Calculated properties

Within DFT-PBEsol, a (001)-oriented slab of Hf3C2N (ca. 14 Å thick, outermost carbon exchanged for boron) is found to have a N(E) within ~0.2 eV of EF of 0.319 states/eV per atom.

the MoTa2CN2(010) surface (Amm2) (thickness t = 4.5 Å) was studied in DFT-PBEsol, where its N(E) within ~0.2 eV of EF equals 0.982 states/eV per atom.

A two-dimensional (2D) nanosheet of TaSe2 (P6_3/mmc) (1L) was studied in DFT (LDA), where its N(E) within ~0.2 eV of EF equals 0.788 states/eV per atom.

Within DFT-PBEsol, the NiMo(101) surface (P4/mmm) (thickness t = 6.4 Å) is found to have a N(E) within ~0.2 eV of EF of 1.046 states/eV per atom.

Within DFT-PBE, a (001) film of AlAs (about 8 Å thick, with In for the outermost Al) is found to have a N(E) within ~0.2 eV of EF of 0.428 states/eV per atom.

the ordered Ga0.5Al0.5Sb(010) surface (Cm) (thickness t = 8.3 Å) was studied in DFT-PBEsol, where its N(E) within ~0.2 eV of EF equals 0.422 states/eV per atom.

InBP2 (R3m) was studied in DFT-PBE, where its N(E) within ~0.2 eV of EF equals 0.055 states/eV per atom.

the CoTiSi(010) surface (Pnma) (thickness t = 5.5 Å) was studied in DFT-PBEsol, where its N(E) within ~0.2 eV of EF equals 0.758 states/eV per atom.